Simulation summary

formula  symmetry  case  functional  remark  ionisation energy [eV]
InGaS2  P6_3mc  two-dimensional (2D) nanosheet, 3 layers  rVV10  doubtful  6.4
(001) Ag2CO3 surface  P2_1/m  9.8 Å film  r2SCAN  -  6.4